| Compound | Symmetry | lab value | Functional | Remark | Result |
|---|---|---|---|---|---|
| Ag2B2SeTe3 | C2, No. 5 | - | r2SCAN | without LO-TO splitting | ω_max(Γ) 546 1/cm |
| MnRh2Ti | Fm-3m | - | PBEsol | - | lowest ω_opt(Γ) (< 0 if imaginary) 187.8 1/cm |
| chalcopyrite GaCuS2 | - | band gap 2.43 eV (chalcopyrite, direct) | GW (G₀W₀@r2SCAN) | - | calculated energy gap 1.67 eV |
| Ir3Ni5Ta4 | C2/m, No. 12 | - | PBEsol | - | polycrystalline longitudinal elastic wave velocity vl 5.008 km/s; transverse wave speed cT in a polycrystalline solid 2.586 km/s; Debye characteristic temperature from elastic data 360.5 K |